Computed values

According to r2SCAN meta-GGA, an O atom (bonded to 3 In and 1 Zn; 2.71 Å from the defect) at an O vacancy (charge 0; the missing O was bonded to 3 In and 1 Zn; nearest metals In at 1.7 Å, Zn at 1.7 Å, In at 2.3 Å, In at 2.6 Å and Ga at 3.6 Å) in InGaZnO4 in the amorphous state (remark: not checked against measurements; a learned potential made the glass; with the core hole its sign may differ) has an O 1s binding energy shift without final-state effects, relative to the O average in the defect-free film of 0.36 eV and an O 1s binding energy shift in the initial-state approximation, relative to the same atom without the defect of 0.24 eV.